Simulation summary

transition-state theory on rev-vdW-DF2//r2SCAN+rVV10 gives the reaction O-SiMe3* + N2O → O-SiMe2(OMe)* + N2 (oxidant's insertion; following O-H* + SiMe3(NMe2) → O-SiMe3* + HNMe2; the grafted Si is bonded to one O of the surface) on hydroxylated α-cristobalite SiO2(101) with 4.9 single silanols per nm² (1.63 nm² cell) (remark: not checked against measurements) a log10 k (s⁻¹) for barrier crossing from the adsorbed state, 300 °C of -9.5 and a log10 k (s⁻¹) for barrier crossing from the adsorbed state, 400 °C of -6.3.